First-principles data

* Mo(110)/w-Al0.67Sc0.33N(0001)/Mo(110) capacitor in short circuit, 8 cation planes thick, ordered alloy with zigzag chains of the rarer cation, bcc Mo strained to fit the film, abrupt single-domain model, with 1/3 H added for each outermost cation at its top interface, polarized away from the top interface: TASK on r2SCAN+rVV10 geometries (remark: not checked against measurements) E⊥ in the film (normal to the film plane, negative if opposing P) 1.9 MV/cm